Calculated properties

PET-MAD-S 1.6 (machine-learned potential) run on wurtzite SiGe (P63mc) finished: energy difference ΔE with respect to the zincblende phase = 17.12 meV/atom
RPA@r²SCAN run on B1 zinc selenide finished: energy difference ΔE with respect to the zincblende phase = 310.0 meV/atom
GFN1-xTB (tight binding) run on B8 aluminum arsenide (remark: doubtful: it relaxed to a cell whose proportions differ from the given one's by over 8%) finished: energy difference ΔE with respect to the zincblende phase = -42.12 meV/atom
SCAN run on tetragonal gallium phosphide (GaP) (No. 136) (remark: doubtful: it includes the strain energy of another functional's geometry) finished: energy difference ΔE with respect to the zincblende phase = 91.01 meV/atom
GFN1-xTB (tight binding) run on AlP (P42/mnm) finished: energy difference ΔE with respect to the zincblende phase = 41.79 meV/atom
HSE06 run on B8 beryllium telluride (remark: doubtful: it includes the strain energy of another functional's geometry) finished: energy difference ΔE with respect to the zincblende phase = 549.6 meV/atom
PET-MAD-S 1.6 (machine-learned potential) run on tetragonal aluminum antimonide (AlSb) (No. 136) finished: energy difference ΔE with respect to the zincblende phase = 76.85 meV/atom
RPA@r²SCAN run on wurtzite HgS (P63mc) finished: energy difference ΔE with respect to the zincblende phase = 1.50 meV/atom
GFN1-xTB (tight binding) run on BeSe (P-3m1) finished: energy difference ΔE with respect to the zincblende phase = 332.5 meV/atom
SCAN run on wurtzite zinc telluride (No. 186) (remark: doubtful: it includes the strain energy of another functional's geometry) finished: energy difference ΔE with respect to the zincblende phase = 7.29 meV/atom
RPA@r²SCAN run on β-beryllium oxide finished: energy difference ΔE with respect to the zincblende phase = 15.02 meV/atom